Computed values

Rb2Au2PaTe4 (C2/m) by r2SCAN+rVV10 => average atomic basin volume of rubidium from Bader analysis 29.0 Å³, average atomic basin volume of gold from Bader analysis 28.9 Å³, average atomic basin volume of protactinium from Bader analysis 22.2 Å³, average atomic basin volume of tellurium from Bader analysis 42.9 Å³
BaAc2MnS5 (I4/mcm) by r2SCAN+rVV10 => average atomic basin volume of barium from Bader analysis 27.5 Å³, average atomic basin volume of manganese from Bader analysis 12.9 Å³, average atomic basin volume of actinium from Bader analysis 23.3 Å³, average atomic basin volume of sulfur from Bader analysis 29.2 Å³
Sr3Zn2 (Immm, #71) by r2SCAN => average atomic basin volume of strontium from Bader analysis 28.5 Å³, average atomic basin volume of zinc from Bader analysis 49.4 Å³
H6LiRbSi (P312, #149) by r2SCAN => average atomic basin volume of rubidium from Bader analysis 29.4 Å³, average atomic basin volume of lithium from Bader analysis 3.5 Å³, average atomic basin volume of silicon from Bader analysis 4.6 Å³, average atomic basin volume of hydrogen from Bader analysis 12.1 Å³
As4Ca3Rh2 (C2/m, #12) by r2SCAN => average atomic basin volume of calcium from Bader analysis 13.8 Å³, average atomic basin volume of rhodium from Bader analysis 20.0 Å³, average atomic basin volume of arsenic from Bader analysis 26.5 Å³
GaLa6Ni2 (Immm, #71) by r2SCAN => average atomic basin volume of lanthanum from Bader analysis 29.3 Å³, average atomic basin volume of nickel from Bader analysis 23.7 Å³, average atomic basin volume of gallium from Bader analysis 35.3 Å³
C2H10Co2F4N2O6P2 (C2/c, #15) by r2SCAN+rVV10 => average atomic basin volume of fluorine from Bader analysis 15.6 Å³
TiVMoMn (P4mm) by r2SCAN => average atomic basin volume of titanium from Bader analysis 10.9 Å³, average atomic basin volume of vanadium from Bader analysis 11.8 Å³, average atomic basin volume of molybdenum from Bader analysis 19.6 Å³, average atomic basin volume of manganese from Bader analysis 16.7 Å³
O9Ta2Th2 (C2221, #20) by r2SCAN => average atomic basin volume of thorium from Bader analysis 17.0 Å³, average atomic basin volume of tantalum from Bader analysis 9.1 Å³, average atomic basin volume of oxygen from Bader analysis 12.8 Å³
C18H12N2S2 (C2) by r2SCAN+rVV10 => average atomic basin volume of carbon from Bader analysis 10.9 Å³, average atomic basin volume of hydrogen from Bader analysis 6.4 Å³, average atomic basin volume of nitrogen from Bader analysis 16.8 Å³, average atomic basin volume of sulfur from Bader analysis 24.5 Å³
N2PaSbTh (I4mm, #107) by r2SCAN => average atomic basin volume of thorium from Bader analysis 20.4 Å³, average atomic basin volume of protactinium from Bader analysis 18.9 Å³, average atomic basin volume of antimony from Bader analysis 36.6 Å³, average atomic basin volume of nitrogen from Bader analysis 12.7 Å³
Cr4CuRhSe8 (F-43m, #216) by r2SCAN => average atomic basin volume of copper from Bader analysis 15.0 Å³, average atomic basin volume of chromium from Bader analysis 10.7 Å³, average atomic basin volume of rhodium from Bader analysis 20.8 Å³, average atomic basin volume of selenium from Bader analysis 25.6 Å³
Cu8Ni2Zn (C2/m, #12) by r2SCAN => average atomic basin volume of nickel from Bader analysis 11.6 Å³, average atomic basin volume of copper from Bader analysis 11.3 Å³, average atomic basin volume of zinc from Bader analysis 11.1 Å³
Cu2CdO3 (Pmmn) by r2SCAN+U => average atomic basin volume of copper from Bader analysis 10.6 Å³, average atomic basin volume of cadmium from Bader analysis 14.1 Å³, average atomic basin volume of oxygen from Bader analysis 11.7 Å³
CaMgS8Sc4 (R3m, #160) by r2SCAN => average atomic basin volume of calcium from Bader analysis 14.8 Å³, average atomic basin volume of magnesium from Bader analysis 5.8 Å³, average atomic basin volume of scandium from Bader analysis 10.8 Å³, average atomic basin volume of sulfur from Bader analysis 32.1 Å³
As2BaGe2 (P42mc, #105) by r2SCAN+rVV10 => average atomic basin volume of barium from Bader analysis 27.7 Å³, average atomic basin volume of germanium from Bader analysis 21.4 Å³, average atomic basin volume of arsenic from Bader analysis 30.9 Å³
Ag2PS3 (P212121, #19) by r2SCAN => average atomic basin volume of silver from Bader analysis 19.4 Å³, average atomic basin volume of phosphorus from Bader analysis 11.4 Å³, average atomic basin volume of sulfur from Bader analysis 24.5 Å³
Ba2Ga7Ge (P-4m2, #115) by r2SCAN => average atomic basin volume of barium from Bader analysis 26.1 Å³, average atomic basin volume of gallium from Bader analysis 21.3 Å³, average atomic basin volume of germanium from Bader analysis 23.7 Å³
ZnGa3 (P4/mmm) by r2SCAN => average atomic basin volume of zinc from Bader analysis 16.2 Å³, average atomic basin volume of gallium from Bader analysis 17.8 Å³
Co2MnGe (Fm-3m) by r2SCAN => average atomic basin volume of cobalt from Bader analysis 11.4 Å³, average atomic basin volume of manganese from Bader analysis 9.9 Å³, average atomic basin volume of germanium from Bader analysis 13.2 Å³
ordered BaIn0.25Ga0.75 (Pmm2, #25) by r2SCAN => average atomic basin volume of barium from Bader analysis 34.4 Å³, average atomic basin volume of indium from Bader analysis 43.4 Å³, average atomic basin volume of gallium from Bader analysis 38.3 Å³
In2PtZr (Cmcm, #63) by r2SCAN => average atomic basin volume of zirconium from Bader analysis 16.8 Å³, average atomic basin volume of platinum from Bader analysis 24.6 Å³, average atomic basin volume of indium from Bader analysis 20.1 Å³
Cu3La7O16SrZn (P1, #1) by r2SCAN => average atomic basin volume of strontium from Bader analysis 16.0 Å³, average atomic basin volume of lanthanum from Bader analysis 18.0 Å³, average atomic basin volume of copper from Bader analysis 8.2 Å³, average atomic basin volume of zinc from Bader analysis 7.9 Å³, average atomic basin volume of oxygen from Bader analysis 12.8 Å³
Nb5NiRu6 (Immm, #71) by r2SCAN => average atomic basin volume of niobium from Bader analysis 12.8 Å³, average atomic basin volume of nickel from Bader analysis 12.7 Å³, average atomic basin volume of ruthenium from Bader analysis 17.7 Å³
NbPRh (P-62m, #189) by r2SCAN => average atomic basin volume of niobium from Bader analysis 13.0 Å³, average atomic basin volume of rhodium from Bader analysis 15.3 Å³, average atomic basin volume of phosphorus from Bader analysis 14.5 Å³
Mg5SnY6 (Cmmm, #65) by r2SCAN => average atomic basin volume of yttrium from Bader analysis 22.4 Å³, average atomic basin volume of magnesium from Bader analysis 29.2 Å³, average atomic basin volume of tin from Bader analysis 46.1 Å³
Sn3SbTe2 (I4mm) by r2SCAN+rVV10 => average atomic basin volume of tin from Bader analysis 25.8 Å³, average atomic basin volume of antimony from Bader analysis 33.7 Å³, average atomic basin volume of tellurium from Bader analysis 36.2 Å³
Ca2LaSe4Sr (P2/m, #10) by r2SCAN+rVV10 => average atomic basin volume of strontium from Bader analysis 18.9 Å³, average atomic basin volume of calcium from Bader analysis 14.0 Å³, average atomic basin volume of lanthanum from Bader analysis 23.4 Å³, average atomic basin volume of selenium from Bader analysis 37.1 Å³
Rb2WClF6 (P1) by r2SCAN+U => average atomic basin volume of rubidium from Bader analysis 27.1 Å³, average atomic basin volume of tungsten from Bader analysis 9.6 Å³, average atomic basin volume of chlorine from Bader analysis 37.2 Å³, average atomic basin volume of fluorine from Bader analysis 16.5 Å³
Ga6La2Sn (P-3m1, #164) by r2SCAN => average atomic basin volume of lanthanum from Bader analysis 23.4 Å³, average atomic basin volume of gallium from Bader analysis 20.3 Å³, average atomic basin volume of tin from Bader analysis 25.6 Å³
Fe10W2Y (Immm, #71) by r2SCAN => average atomic basin volume of yttrium from Bader analysis 14.2 Å³, average atomic basin volume of tungsten from Bader analysis 16.8 Å³, average atomic basin volume of iron from Bader analysis 13.0 Å³
Ge4LaRh6 (P-6m2, #187) by r2SCAN => average atomic basin volume of lanthanum from Bader analysis 19.7 Å³, average atomic basin volume of rhodium from Bader analysis 16.7 Å³, average atomic basin volume of germanium from Bader analysis 13.4 Å³